Computed values

compound  symmetry  system  theory  remark  result
Nb₂W₃Ta  Cmm2, No. 35  -  r2SCAN  -  E_f -0.03 eV/atom
NiMn₂Cr  Fm-3m, No. 225  +1.2% isotropic strain within the (001) plane  PBEsol  doubtful  calculated band gap 0.00 eV
B₂NAs  P-4m2, No. 115  pressure: 7.5 GPa  r2SCAN  -  lowest zone-center optical phonon frequency (negative if imaginary) 329.3 1/cm
Ga3AlAs4  P3m1  -  optB86b-vdW  -  volume per atom 23.2 Å³ per atom
Al3AsSb2  P3m1  -0.8% biaxial strain in the (0001) plane  PBEsol  -  calculated min. direct gap 0.417 eV
Zn₃Cd₂SSe₄  R3m, No. 160  -3% isotropic strain within the (11-20) plane  r2SCAN  -  volume per atom 23.6 Å³ per atom
beta-AgMgSb  P4/nmm, No. 129  -  PBEsol  -  mean density of states in a window of roughly ±0.2 eV centred on E_F 0.140 states/eV per atom
GaNi₄Sc  Cmmm, No. 65  -  MACE-MPA-0 (machine-learned potential)  -  Hill shear modulus 66.56 GPa; polycrystalline Young's modulus (Hill) 173.5 GPa; ν_H 0.303; v_L (polycrystal) 5.703 km s⁻¹; polycrystalline shear wave velocity 3.032 km s⁻¹; Debye temperature derived from elastic moduli 425.1 K
GaTi₂N MAX phase  -  -  PBEsol  -  mean density of states in a window of roughly ±0.2 eV centred on E_F 0.409 states/eV per atom
Al₃Ga₅Sb₄As₄  Amm2, No. 38  ε = +3% along [100], all other strain components zero  r2SCAN  without LO-TO splitting  top zone-centre optical mode 336 1/cm
ZrKTe₂  R3m, No. 160  -  r2SCAN  -  a-axis lattice constant 4.156 Å; cell parameter along the c axis 25.41 Å; density 5.055 g/cc; mean distance to the closest neighbouring atom 3.077 Å; mean bond length at the Zr site for 6-fold coordination 2.957 Å
InK₂RbCl₄  P2/m, No. 10  -0.75% isotropic strain within the (001) plane  r2SCAN  without LO-TO splitting  top zone-centre optical mode 151 1/cm
Au₄Ti  I4/m, No. 87  +2.4% biaxial strain in (110), no Poisson relaxation  PBEsol  -  strain energy 21.21 meV/atom; average in-plane stress (tensile positive) 7.965 GPa
B2 AlPd  Pm-3m, No. 221  under +3.38% shear between [110] and [001]  LDA  -  mean density of states in a window of roughly ±0.2 eV centred on E_F 0.316 states/eV per atom; Fermi velocity averaged over the Fermi surface 10.40 10⁵ m/s
BiAsTe₃  Cm, No. 8  -  M05-2X  -  calculated min. direct gap 2.548 eV
Pb₂SBr₂  R-3m, No. 166  -  HISS  -  calculated band gap 2.30 eV
WTiN  P31m, No. 157  -  PBEsol  -  volume per atom 11.8 Å³ per atom
RbTaSe2  P-6m2  -  PET-OMat-S+D3(BJ) (machine-learned potential)  -  Hill shear modulus 42.02 GPa; polycrystalline Young's modulus (Hill) 104.1 GPa; c11 125.3 GPa; c12 47.52 GPa; c13 31.07 GPa; c33 128.5 GPa
BaCaMg  I4mm  -1% biaxial strain in the (110) plane  r²SCAN+D3(BJ)-ATM  -  mean density of states in a window of roughly ±0.2 eV centred on E_F 1.026 states/eV per atom; Fermi velocity averaged over the Fermi surface 3.453 10⁵ m/s; strain energy 0.982 meV/atom; average in-plane stress (tensile positive) -0.436 GPa
AsPO₂F₆  P-1, No. 2  -  PBE0+SOC  -  calculated band gap 7.99 eV
Cd₃PbSe₄  I-42m, No. 121  -  MS1  -  E_f -0.51 eV/atom
NbTaAl₂Se₈  Immm, No. 71  -  SevenNet-l3i5 (machine-learned potential)  -  lowest zone-center optical phonon frequency (negative if imaginary) -47.23 1/cm
Al₃Hg₂ZnSc₆  Cmmm, No. 65  -  r2SCAN  -  density 5.672 g/cc; mean distance to the closest neighbouring atom 2.932 Å; a-axis lattice constant 4.737 Å; length of lattice vector b 14.21 Å; cell parameter along the c axis 7.108 Å; mean bond length at the Zn site for 8-fold coordination 2.963 Å
Nb3V3C2N4  P3m1  -  r2SCAN  -  volume per atom 9.9 Å³ per atom